Simulation summary

Crystal	Space group	Functional	Result
NbVNi₄	C2/m	r²SCAN	Nb 4d PDOS at EF (states/eV/Nb atom) 0.60; V 3d PDOS at EF (states/eV/V atom) 0.95; Ni 3d PDOS at EF (states/eV/Ni atom) 0.50
YInTe2	R3m	r2SCAN+rVV10 shifted to the HSE06 gap	refractive index perpendicular to the c axis at 589 nm 3.96; refractive index at 589 nm for light polarized along c 4.99
Yb₄(AsO₂)₂(AsO₃)(AsO₄)	P1	r²SCAN	n(Yb 5d) per atom summed over filled states 1.1; mean energy of the filled ytterbium 5d states measured from the Fermi level -5.41 eV; n(Yb 4f) per atom summed over filled states 13.4; mean energy of the filled ytterbium 4f states measured from the Fermi level -1.17 eV; n(As 4s) per atom summed over filled states 1.1; mean energy of the filled arsenic 4s states measured from the Fermi level -9.56 eV
Sr2Ca2Pd3	C2/m	r²SCAN	electronic density of states at the Fermi level N(EF) 0.38 per eV per atom